First-principles data

## S2Sn, sheet, ε_biax = +1% in plane
LDA results
energy relative to the unstrained cell: 2.312 meV/atom
mean in-plane stress, positive in tension: 0.954 N/m

## NbRu3O8 in C2/m, -1% biaxial strain in the (001) plane
SevenNet-l3i5 (machine-learned potential) results
energy relative to the unstrained cell: 1.230 meV/atom
mean in-plane stress, positive in tension: -1.709 GPa

## Cu2TiSe2Te in Imm2, -3% biaxial strain in the (001) plane
SevenNet-0 (machine-learned potential) results
energy relative to the unstrained cell: 4.020 meV/atom
mean in-plane stress, positive in tension: -0.927 GPa

## CoHf3Ni2Si3 in P3m1, No. 156, +3% uniaxial strain parallel to [0001]
SevenNet-0 (machine-learned potential) results
energy relative to the unstrained cell: 3.164 meV/atom
uniaxial stress, positive in tension: 2.071 GPa

## AgF6Rb2Tl in C2/m, No. 12, -2% uniaxial strain parallel to [100]
PBEsol results
energy relative to the unstrained cell: 0.743 meV/atom
uniaxial stress, positive in tension: -0.563 GPa

## L21 AlCo2Mn, biaxial ε∥ = +1.6%, (110) plane
MACE-MPA-0 (machine-learned potential) results
energy relative to the unstrained cell: 6.889 meV/atom
mean in-plane stress, positive in tension: 5.684 GPa

## Al4CaPd2Si2Sr in C2, No. 5, biaxial ε∥ = -1.2%, (100) plane
PBEsol results
remark: doubtful
energy relative to the unstrained cell: 2.628 meV/atom

## CoMo4NiRu6 in Cm, No. 8, -1.5% uniaxial strain parallel to [001]
PET-OMAD-S (machine-learned potential) results
energy relative to the unstrained cell: 2.270 meV/atom
uniaxial stress, positive in tension: -3.633 GPa

## As3GaIn3P in P3m1, No. 156, biaxial ε∥ = -1.5%, (0001) plane
rMS-RPBEl results
energy relative to the unstrained cell: 5.483 meV/atom
mean in-plane stress, positive in tension: -2.225 GPa

## Sc5In4Ge in P4/mmm, -1.5% biaxial strain in the (110) plane
PET-OMat-S (machine-learned potential) results
energy relative to the unstrained cell: 3.709 meV/atom
mean in-plane stress, positive in tension: -1.818 GPa

## MoS2 in P-6m2, -1.5% biaxial strain in the (0001) plane
rev-vdW-DF2 results
energy relative to the unstrained cell: 7.128 meV/atom
mean in-plane stress, positive in tension: -4.188 GPa

## velikite (Cu2HgS4Sn), biaxial ε∥ = -1%, (001) plane
r2SCAN results
energy relative to the unstrained cell: 1.061 meV/atom
mean in-plane stress, positive in tension: -0.733 GPa